DFT results

| Formula | System | Functional | Remark | ⁶⁷Zn quadrupole coupling C_Q (eQV_zz/h) [MHz] |
|---|---|---|---|---|
| amorphous InGaZnO4 of low density (5.24 g/cm³) | Zn atom (bonded to 4 O; 2.44 Å from the defect) at an O vacancy (charge +2; the missing O was bonded to 1 In, 1 Ga and 1 Zn; nearest metals Ga at 2.1 Å, In at 2.4 Å, Zn at 2.4 Å, Zn at 2.8 Å and In at 3.2 Å) | HSE06 on r²SCAN geometries | such values missed their lab check; a learned potential made the glass | 37.9 |